Computed values

Formula  Space group  Case  Theory  Remark  Result  experiment
BeSc  Pm-3m  -  DFT (r2SCAN)  -  theoretical density 2.80 g/cc; energy relative to the most stable decomposition products 66 meV/atom; cohesion energy 3.97 eV per atom; N(E_F) 0.69 per eV per atom  -
CrBaSi₄O₁₀  P4/ncc  -  r²SCAN+U  the magnetic order is undecided  maximum local magnetic moment 3.01 μ_B; μ_0M_s 0.00 T; E(lowest non-FM order) − E(FM) 0.0 meV per magnetic atom  -
GaLaSr₂S₅  Fmmm  -  DFT (r2SCAN)  -  V/N 24.0 Å^3/atom  -
CuAu2RhO4  C2/m  -  DFT (r2SCAN)  -  V/N 12.4 Å^3/atom  -
Bi₅Na₃O₁₂  Pm  -  DFT (r2SCAN)  -  V/N 13.9 Å^3/atom  -
LaH₂Br  R-3m  -  r²SCAN+rVV10  -  theoretical density 4.94 g/cc; energy relative to the most stable decomposition products -14 meV/atom; cohesion energy 3.88 eV per atom  -
MnBO3  Pnma  -  DFT-PBE  -  V/N 9.5 Å^3/atom  -
Mo₂AlCsO₈  P-3m1  -  DFT-PBE  -  G 18 GPa; Young's modulus of elasticity 44 GPa  -
CsH  Cmcm  -  G0W0 from r²SCAN, before the exciton  -  calculated fundamental gap from G0W0 without electron–hole interaction 4.66 eV  -
CuLaCl₄  I4₁/a  -  r²SCAN+rVV10  -  theoretical density 4.01 g/cc; energy relative to the most stable decomposition products 37 meV/atom; cohesion energy 4.36 eV per atom  -
V₂MgLuO₆  P2₁  -  r²SCAN+U  the magnetic order is undecided  maximum local magnetic moment 1.40 μ_B; μ_0M_s 0.34 T; E(lowest non-FM order) − E(FM) 0.0 meV per magnetic atom  -
OsTc₃Y₂  R-3m  -  DFT (r2SCAN)  -  formation energy from the elements -0.20 eV per atom  -
Mg₄P₂Po  Fd-3m  -  r²SCANh  -  calculated band-gap energy 2.12 eV  -
Co₂Np₃Si₄  C2/m  -  DFT (r2SCAN)  -  net spin moment 0.00 Bohr magnetons per atom  -
Ga₂Ca₃P₄  C2/c  -  DFT (r2SCAN)  -  theoretical density 3.18 g/cc; energy relative to the most stable decomposition products -3 meV/atom; cohesion energy 3.88 eV per atom  density 3.174 g/cm³ (monoclinic, single crystal, 200 K, X-ray density)
Pd₄RbSb₂  I4/mmm  -  the learned potential PET-MAD, at its own relaxed structure and not DFT's  -  average atomic volume at the MLIP-relaxed geometry 26.86 Å^3/atom; E_form (relaxed and evaluated with an ML potential) -0.152 eV per atom; energy above the convex hull after relaxation with a machine-learned potential alone 329 meV/atom  -
HgTl₂I₄  P2₁/c  -  r²SCAN+rVV10  -  net spin moment 0.00 Bohr magnetons per atom  -
Y2Co3In  P63/mmc  no spin  DFT (r2SCAN)  -  formation energy from the elements -0.01 eV per atom  -
SrLiSb  P6₃/mmc  gap: HSE06, wavelength: 589, thickness: 500  r²SCAN with independent particles and HSE06's gap  -  ε_∞ (IPA) 8.33  -
FeNaO₂  C222₁  -  r²SCAN+U  -  formation energy from the elements -1.67 eV per atom  FeNaO2 (phase not stated): formation enthalpy -706.1 kJ/mol (298.15 K)
NaBe₂BO₃Cl₂  R32  -  r²SCAN+rVV10  -  theoretical density 2.15 g/cc; energy relative to the most stable decomposition products -23 meV/atom; cohesion energy 5.48 eV per atom  -
Pb₂Ba₆AsH  Fm-3m  -  r²SCAN+rVV10  -  formation energy from the elements -0.73 eV per atom  -
TcNiCl₆  Fm-3m  -  r²SCAN+rVV10  -  formation energy from the elements -0.80 eV per atom  -
AgCuTi₂  Pmma  -  optB86b-vdW  -  net spin moment 0.00 Bohr magnetons per atom  -
NbMgK₂F₆  Fm-3m  -  DFT (r2SCAN)  -  V/N 14.5 Å^3/atom  -
Li2Mn3O5  C2/m  -  DFT (r2SCAN)  -  maximum local magnetic moment 3.64 μ_B; μ_0M_s 0.00 T; Fermi-level spin polarization magnitude 0.0 %; E(lowest non-FM order) − E(FM) -32 meV per magnetic atom  -
FePS  P2₁/c  -  r²SCAN+rVV10  -  formation energy from the elements -0.50 eV per atom  -
MnCuSe₂  I-42d  -  r²SCAN+rVV10  -  maximum local magnetic moment 4.03 μ_B; μ_0M_s 0.53 T; Fermi-level spin polarization magnitude 100 %; E(lowest non-FM order) − E(FM) 81 meV per magnetic atom  -
Co₃Fe₂Mn  P-3m1  double counting: fixed, kelvin: 1200  PBEsol+DMFT at 1200 K with a fixed double counting, paramagnetic  -  charge gap of the paramagnetic DMFT solution 0.0 eV; maximum single-axis long-lived local moment of the paramagnetic phase from DMFT 3.2 μ_B; max. local √⟨m_z²⟩ (DMFT) 3.40 μ_B  -
LuMn₂O₆H  Cm  -  DFT (r2SCAN)  -  calculated band-gap energy 2.25 eV  -
Ag₂CsPS₄  I-42m  -  r²SCAN+rVV10  -  net spin moment 0.00 Bohr magnetons per atom  -
chalcopyrite GaAgTe₂  -  -  DFT (r2SCAN)  -  theoretical density 5.85 g/cc; energy relative to the most stable decomposition products -40 meV/atom; cohesion energy 2.90 eV per atom  density 6.08 g/cm³ (chalcopyrite, 298 K), cohesive energy 2.81 eV per atom (heat of atomization)